Simulation summary

Hg3Mg3S5Te [P3m1] by rev-vdW-DF2 → E_form -0.82 eV atom⁻¹
Ga2Al2PAs3 [Cm] by DFT (r2SCAN) → static relative permittivity 11.3
CuIr3 [Cmmm], +2.4% strain applied along the [100] axis by PET-OMat-S (machine-learned potential) (remark: without LO-TO splitting) → highest phonon wavenumber at q = 0 (without LO–TO splitting) 207 cm-1
CaMn2P2 [P-3m1], +1.5% strain applied along the [0001] axis by TPSS (remark: doubtful) → energy relative to the unstrained structure 1.607 meV per atom, uniaxial normal stress (compression negative) 2.187 GPa
W2NbVTe8 [Imm2] by PET-OMat-S (machine-learned potential) (remark: doubtful: it includes the strain energy of another functional's geometry) → E_form -0.23 eV atom⁻¹
RbScTe2 [P63/mmc] by DFT (PBEsol) → lowest optical-branch frequency at the BZ center (negative for an imaginary mode) 32.33 cm-1
SrSnCl6 [Fm-3m] by SevenNet-0 (machine-learned potential) → Voigt–Reuss–Hill shear modulus 7.38 GPa, VRH-averaged elastic modulus E 19.56 GPa, C11 53.90 GPa, C12 1.07 GPa, C44 1.91 GPa, ν_H 0.326
C11b HfPd2 by DFT-LDA → DOS within ~0.2 eV of E_F 0.610 states/eV per atom, ⟨v_F⟩ 4.261 10⁵ m/s
La2Rh4Zn5In [Cmmm] by hybrid DFT (HSE06) → mean atomic volume 18.4 Å³ per atom
Cu3In2 [P-3m1], in the unit cell of Ag3In2 by WC → calculated VBM–CBM gap 0.00 eV
SbGa3P3As [R3m] by PET-OMat-S (machine-learned potential) → C11 99.74 GPa, C12 41.19 GPa, C13 21.51 GPa, C33 96.67 GPa, C44 -43.71 GPa
SrMgPtGe2 [I-4m2], (001) plane strained biaxially by +2.25%, remaining dimensions unchanged by PET-MAD-S 1.6 (machine-learned potential) (remark: without LO-TO splitting) → highest phonon wavenumber at q = 0 (without LO–TO splitting) 276 cm-1